AlN(0001) with 0.75 F per top-layer Al atom, surface Al atom (bonded to F and 3 N; 1.7 Å below the adsorbate-free surface's top heavy atom; one of 3 alike) beside intact adsorbed AlMe3, θ = 1.00 nm⁻² by r2SCAN on r2SCAN+rVV10 geometries (remark: the slab has an unscreened polarization field; a bond of the surface opens) -> Bader charge of Al (ground state) 2.43 e, Bader charge of Al (with the core hole, counting its charge) 2.79 e, range of the initial-state Al 2p3/2 shifts over the like atoms (highest less lowest) 0.18 eV